monoclinic Ti₂Te (001) [#12], 9.4-Å-thick slab; r²SCAN; mean distance to the nearest neighbour: 2.755 Å; distance between the film's outermost nuclei: 6.990 Å; shortest distance between two atoms: 2.723 Å